Simulation summary

In5GaP6 in C2; DFT-LDA; harmonic average of the effective mass of holes over crystal directions 0.117 m_0
DyRbO2 in R-3m, no. 166, Ca_{Dy}, on 1 of 7 sublattice sites; GGA-PBEsol; electronic DOS in a window of about ±0.4 eV centered on the Fermi energy 0.954 states/eV per atom; near-EF spin polarization -100 %; net μ_spin per cell 31 μB; largest on-site spin moment 4.909 μB
RhNb (101) in P4/mmm, no. 123, t_film = 6.8 Å; HSE; workfunction 4.54 eV
VWMoMn in F-43m, Nb substituting for V, 1 in 8; WC (remark: doubtful: it includes the strain energy of another functional's geometry); substitutional energy 0.30 eV
SnHgS in P3m1, no. 156; r²SCAN (remark: doubtful: the gap is so narrow that the bands may be inverted); effective mass of electrons 0.24 m_0
NiZrGeAs in P4/nmm, Al substituting for Ni, 1 in 8; r²SCAN; unit-cell parameter a 3.714 angstrom; lattice parameter c 9.411 angstrom; mean distance between the dopant and its 8 nearest neighbours 2.504 angstrom; volumetric strain based on volume per atom 0.781 %
PdFeYSi2 (100) in I-4m2, no. 119, t_film = 7.9 Å; r²SCAN; electronic DOS in a window of about ±0.2 eV centered on the Fermi energy 0.665 states/eV per atom; near-EF spin polarization -18.38 %; largest on-site spin moment 2.092 μB
AuMnO3 in P2_1/m, no. 11, neutral H_{i}, 30-site supercell; PBEsol+DMFT (remark: not the ground state); largest long-lived d-shell local moment in the paramagnetic state 4.670 μB; max. instantaneous d moment 4.705 μB
RhIrLa2Mg4 (010) in Amm2, no. 38, t_film = 6.2 Å; r2SCAN+SOC; workfunction 3.27 eV
ordered Rb0.5K0.5C (010) in Pnma, no. 62, t_film = 5.7 Å; DFT-LDA (remark: doubtful: it includes the strain energy of another functional's geometry); surface energy γ 0.32 J/m2
HfIrAl2 in Cmcm; r²SCAN; unit-cell parameter a 4.128 angstrom; cell length b 9.598 angstrom; lattice parameter c 6.770 angstrom; density 10.52 g/cm3; mean NN distance 2.556 angstrom; minimum nearest-neighbour distance 2.499 angstrom
TaW4Mo in P21/m; r²SCAN; formation enthalpy -0.08 eV per atom
ZnSnS2 in Cm, no. 8, 2D sheet, 2-layer; r2SCAN+D3(BJ) (remark: doubtful); ionization potential (IP) 6.11 eV
Zr4AgZn in P4/mmm; GGA-PBEsol; lowest ω_opt(Γ) (< 0 if imaginary) 84.28 cm⁻¹
Mo3Ta4 in R-3m, no. 166; r²SCAN; unit-cell parameter a 4.552 angstrom; lattice parameter c 19.77 angstrom; density 14.21 g/cm3; mean NN distance 2.747 angstrom; minimum nearest-neighbour distance 2.732 angstrom
TiSiC2 in Pmc2_1, no. 26, vanadium incorporated on the Ti sublattice, on 1 of 8 sublattice sites; GGA-PBEsol (remark: doubtful: it relaxed to a cell whose proportions differ from the given one's by over 8%); substitutional energy 1.04 eV